tungsten bronze-type K2CeTa5O15 | r²SCAN+U | m(Ce): 0.95 μB